First-principles data

CuAl7 (space group C2/m, No. 12), -3.6% isotropic strain within the (001) plane / PET-OMat-S (machine-learned potential) / energy relative to the unstrained cell 16.63 meV/atom / mean in-plane stress, positive in tension -5.265 GPa
TaW4CN4 (space group P-6m2, No. 187), +3% isotropic strain within the (0001) plane / PET-OMAD-S (machine-learned potential) / energy relative to the unstrained cell 32.20 meV/atom / mean in-plane stress, positive in tension 16.43 GPa
W3MoO12 (space group Amm2), +2.4% uniaxial strain along [010] / PET-MAD-S 1.6 (machine-learned potential) / energy relative to the unstrained cell 5.072 meV/atom / uniaxial stress, positive in tension 4.884 GPa
Ta3W2Ru5 (space group P2/m, No. 10), +2% isotropic strain within the (001) plane / PBE (remark: doubtful) / energy relative to the unstrained cell 13.52 meV/atom
MgZn2O3 (space group P3m1), -1.5% biaxial strain in the (0001) plane / rigid-ion Morse (force field) / energy relative to the unstrained cell 2.981 meV/atom / mean in-plane stress, positive in tension -2.775 GPa
Hf2TiS6 (space group C2/m, No. 12), +2% isotropic strain within the (001) plane / r²SCAN+D3(BJ) (remark: doubtful) / energy relative to the unstrained cell 8.810 meV/atom
ZrPtSi (space group Pnma, No. 62), (001) biaxial strain, ε_∥ = +2.25%, ε_⊥ = 0 / PET-OMAD-S (machine-learned potential) / energy relative to the unstrained cell 19.42 meV/atom / mean in-plane stress, positive in tension 8.155 GPa
Si2CGe (space group Cm, No. 8), +2% isotropic strain within the (001) plane / PBEsol (remark: doubtful) / energy relative to the unstrained cell 7.912 meV/atom